Calculations on the Cu monomer on Ta(110) with a quarter of the first-layer atoms replaced by Sn with r²SCAN+rVV10 (remark: the added element's arrangement is assumed) yield a distance to the nearest Ta atom (at its lowest site) of 2.59 Å, a height above the clean surface's outermost atom (at its lowest site) of 1.44 Å, a Bader charge (at its lowest site) of -0.42 e and a magnitude of its Hirshfeld spin moment (at its lowest site) of 0.00 μB.